- Ru in P63/mmc, cleavage through a sheet of Cu on Ru sites in the (0001) plane, 15.79 Cu per nm² or 1 per primitive cell of the plane, neutral cell, cut between atomic planes 2.13 Å apart: DFT (r2SCAN) (remark: not checked against measurements) W_sep(with Cu) − W_sep(pure) per Cu atom for rigid cleavage -0.77 eV, critical cleavage stress σc for rigid separation 26.3 GPa, relative change in cohesive strength (peak traction) vs. the pure crystal -31.9 %